Calculated properties

Crystal  Symmetry  System  Method  Result  lab value
Ga2HgS2  #166  -  DFT (r2SCAN)  electron DOS mass 0.75 mₑ; m*_DOS,h 3.11 mₑ; r²SCAN mean hole effective mass mh* 0.97 mₑ; smallest vertical gap to the next band up among states near the conduction band edge 0.28 eV; electron effective mass in the lightest direction 0.26 mₑ; heaviest principal electron mass 0.44 mₑ  -
VSe2I2  C2/m  (110) surface  r2SCAN+D4  specific surface energy 0.2 J m-2  -
β-silver(I) molybdate  -  -  r2SCAN+rVV10  mass per unit volume 6.32 g/cc; signed distance to the hull of all other phases (positive above) -17 meV atom⁻¹; crystal binding energy relative to isolated atoms 4.72 eV per atom  density = 6.18 g/cm³
HfSe  P-6m2  (20-21) surface  r2SCAN+rVV10  specific surface energy 1.9 J m-2  -
SrGeTeO6  #149  -  hybrid DFT (HSE06)  computed direct gap Eg^dir 5.36 eV; computed energy gap including spin-orbit interaction 5.18 eV  -
gugiaite (BeCa2Si2O7)  -  -  hybrid DFT (HSE06)  computed direct gap Eg^dir 7.16 eV  -
GaZnLa  #194  (10-13) surface plane  DFT (r2SCAN)  work function φ 3.2 eV  -
VNi36Zn3O40  #2  -  hybrid DFT (HSE06)  heat of formation -1.5 eV per atom  -
GaZn2CuS4  #121  -  r2SCAN+rVV10  heat of formation -0.8 eV per atom  -
Ag4Mg7Ca3  #12  -  DFT (r2SCAN)  mass per unit volume 3.61 g/cc; signed distance to the hull of all other phases (positive above) 18 meV atom⁻¹; crystal binding energy relative to isolated atoms 2.32 eV per atom; N(EF) 0.47 per eV per atom  -
Hf3N  #167  (11-23) surface plane  r2SCAN+rVV10  work function φ 4.0 eV  -
Mg2P2Se6  #12  (001) surface plane  r2SCAN+rVV10  VBM depth below vacuum 6.2 eV  -